DFT results

compound	symmetry	functional	result
Ag₃Cl₂F₆U	C2/m	hybrid DFT (HSE06)	max abs(m) in U atomic spheres 0.86 Bohr magnetons
La₃O₈PbV	Cmcm	DFT (r2SCAN)	average electron effective mass 3.70 m_e